According to HSE06's gap, shifted by Allen-Heine-Cardona theory (PBEsol) and a learned potential's expansion (of a structure that only it relaxed), K2ZrS3 (space group Cmc21) has a calculated energy gap (T = 300 K) of 2.41 eV.